Computed values

At the hybrid DFT (HSE06) level, the complex formed by C substituting for O and Y substituting for Zr (C_{O}–Y_{Zr}) in baddeleyite (ZrO2) (charge 0, spin 1/2, on the O site with 3 Zr at a mean 2.09 Å, about C1 symmetry, nucleus: Zr with 7 O at 2.04 to 2.28 Å, 3.17 Å from the atom with the most spin) shows an e²qQ/h (⁹¹Zr) of -29.8 MHz, an electric field gradient asymmetry parameter of 0.87, a Voronoi spin population of the atom of 0.012 electrons, an atomic s spin population ρ_s (PAW sphere) of 0.003 electrons, a PAW-sphere p spin population of the atom of 0.001 electrons and an atomic d spin population ρ_d (PAW sphere) of 0.008 electrons.

At the PBEsol on HSE06 geometries level, the complex formed by Ga substituting for Hf and W substituting for Hf (Ga_{Hf}–W_{Hf}) in ordered Hf0.5Zr0.5O2 in Pc (polar orthorhombic phase, Hf and Zr in alternate (001) planes, charge 0, spin 1/2, about C1 symmetry, nucleus: Zr with 7 O at 2.06 to 2.27 Å, 3.39 Å from the atom with the most spin) (remark: not checked against measurements) shows an e²qQ/h (⁹¹Zr) of 30.9 MHz.